Calculated properties

DFT (r2SCAN) predicts that a (2 1 0)-oriented SnTi2CaO6 surface [Pmn2_1, No. 31] has a surface energy of 0.8 J/m².

DFT (r2SCAN) gives the (101) surface of Sr2MnSi2O7 [P-421m] a surface energy of 0.9 J/m².

DFT (r2SCAN) gives the (102) surface of CuBe2GaS4 [I-42m] a surface energy of 0.6 J/m².

DFT (r2SCAN) predicts that the (20-1) surface of PtSnO4 [P2/m] (remark: may be polar) has a surface energy of 1.5 J/m².

DFT (r2SCAN) gives a (0 0 1)-oriented B19 PtV surface a surface energy of 2.1 J/m².

DFT (r2SCAN) predicts that the (112) surface of TiRh [P4/mmm] has a surface energy of 2.0 J/m².

DFT (r2SCAN) gives the (100) surface of Lu3Al5O12 [Ia-3d] (remark: may be polar) a surface energy of 2.6 J/m².

r2SCAN+rVV10 gives a (0001)-oriented PaCuF6 surface [R-3, No. 148] a surface energy of 0.2 J/m².

r2SCAN+rVV10 predicts that a (12-38)-oriented SnPb3Te4 surface [R-3m, No. 166] has a surface energy of 0.4 J/m².

r2SCAN+U+rVV10 predicts that the (10-13) surface of Ni7SnO16 [P-3m1] (no spin) (remark: may be polar) has a surface energy of 1.2 J/m².

DFT (r2SCAN) gives the (21-30) surface of Cu10Sb3 [P63/m] a surface energy of 0.7 J/m².

DFT (r2SCAN) gives a (11-22)-oriented ZnCaSi surface [P-6m2, No. 187] a surface energy of 1.0 J/m².

DFT (r2SCAN) predicts that a (1 0 1)-oriented MoTiZr surface [Imma, No. 74] has a surface energy of 2.2 J/m².

DFT (r2SCAN) gives a (1 0 -2)-oriented Ba2SiSe2S2 surface [P2_1/m, No. 11] a surface energy of 0.4 J/m².

r2SCAN+rVV10 predicts that a (1 0 3)-oriented Sc3As2Se surface [Immm, No. 71] has a surface energy of 0.8 J/m².

DFT (r2SCAN) gives a (0 0 1)-oriented Cu2SrO4 surface [I4_1/a, No. 88] a surface energy of 1.1 J/m².

r2SCAN+rVV10 gives a (10-11)-oriented Zn4MgTe5 surface [P3m1, No. 156] a surface energy of 0.5 J/m².

DFT (r2SCAN) predicts that a (1 1 3)-oriented InYBa2Te5 surface [Cmc2_1, No. 36] (remark: may be polar) has a surface energy of 0.4 J/m².

r2SCAN+U predicts that a (0 0 1)-oriented Ni2GaO5B ludwigite surface has a surface energy of 1.2 J/m².

DFT (r2SCAN) gives the (101) surface of Tl24PbZn7Cl40 [I-4m2] a surface energy of 0.2 J/m².

DFT (r2SCAN) gives a (1 4 1)-oriented GaInBa2O5 surface [Imma, No. 74] (remark: may be polar) a surface energy of 1.1 J/m².

DFT (r2SCAN) predicts that a (2 1 1)-oriented chalcopyrite AlAgS2 surface [I-42d, No. 122] has a surface energy of 0.7 J/m².

DFT (r2SCAN) predicts that a (1 1 2)-oriented D022 Ga3Nb surface has a surface energy of 1.4 J/m².

DFT (LDA) gives a (1 0 1)-oriented GaPt2Ca2 surface [C2/c, No. 15] a surface energy of 1.1 J/m².